HSE06 run on GaZn2Ca (space group R-3m, #166), lattice parameters set to CaCu2Ga values finished: θD^el = 284.3 K
r²SCAN run on PbGe4SiN8 (space group I-4, #82) finished: θD^el = 534.1 K
GGA-PBEsol run on Cd3Al3Rh4Ir2 (space group Pmmm, #47) finished: θD^el = 376.5 K
r²SCAN run on Ga2CoHf (space group Cmcm, #63) finished: θD^el = 374.2 K
HSEsol run on HfZrO4 (space group Pm) finished: θD^el = 515.7 K
PBEsol+D3 run on Mg2SnSiN4 (space group I-4) finished: θD^el = 580.9 K
r²SCAN run on TaTiScO6 (space group P-31c, #163) finished: θD^el = 592.8 K
GGA-PBEsol run on Pd8Sn3 (space group C2/m) finished: θD^el = 254.5 K